DFT results

Within optB88-vdW, InNi2La in R-3m is found to have a near-Fermi-level density of states (DOS, window half-width ≈ 0.2 eV) of 0.698 states/eV per atom and an average band velocity magnitude at EF of 4.274 10⁵ m/s.
Ga2AlP2Bi in Imm2 was studied in MACE-MPA-0 (machine-learned potential), where its frequency of the lowest Γ-point optical mode (negative values denote imaginary frequencies) equals 68.85 1/cm.
InTa4GeN2 in P-6m2 was studied in DFT (PBEsol), where its electron-phonon resistivity at 300 K equals 33.4 uOhm cm.
Within DFT-LDA, RbK3Na2As2 in P3m1 (-1% uniaxial strain along [11-20]) (remark: doubtful: the gap is so narrow that the bands may be crossed or inverted) is found to have a computed Eg (direct) of 0.046 eV.